Calculations on substitutional S adjacent to an O interstitial in diamond cubic Si (Fd-3m) (charge +1, spin 1/2, about C1 symmetry, nucleus: Si with 4 Si at 2.35 to 2.36 Å, 5.75 Å from the atom with the most spin) with DFT-HSE06 yield a Voronoi spin population of the atom of 0.019 electrons, an integrated s spin density inside the atomic PAW sphere of 0.003 electrons and a p-orbital spin population in the atom's PAW sphere of 0.006 electrons.
With DD-PBE0 on HSE06 geometries, we obtain for C replacing O in ferroelectric orthorhombic HfO2 (charge -1, spin 1/2, on the O site with 4 Hf at a mean 2.18 Å, about C1 symmetry, nucleus: Hf with 6 O at 2.05 to 2.26 Å and 1 C at 2.13 Å, 2.13 Å from the atom with the most spin) (remark: the electron may be partly the host's own) a Voronoi spin population of the atom of 0.004 electrons.
Calculations on interstitial C in 4H-SiC (P63mc) (4H polytype, charge -1, spin 1/2, about Cs symmetry, nucleus: C with 1 C at 1.43 Å and 3 Si at 1.78 to 2.03 Å, part of the defect, 1.43 Å from the atom with the most spin) with r²SCAN on HSE06 geometries yield a Voronoi spin population of the atom of 0.086 electrons.
Calculations on vanadium (V, which isn't a vacancy) on Si's site in alpha-quartz SiO2 (P3221) (charge 0, spin 1/2, about C2 symmetry, nucleus: Si with 4 O at 1.61 to 1.62 Å, 3.14 Å from the atom with the most spin, mean of 2 alike) with DD-PBE0 on HSE06 geometries yield a Voronoi spin population of the atom of 0.003 electrons.
With r²SCAN on HSE06 geometries, we obtain for an Au interstitial in beta-Si3N4 (charge -2, spin 1/2, about Cs symmetry, nucleus: Au with 4 Si at 2.54 to 2.68 Å and 7 N at 2.65 to 2.88 Å, part of the defect, 2.68 Å from the atom with the most spin) (remark: this charge is never the stable one) a Voronoi spin population of the atom of 0.084 electrons.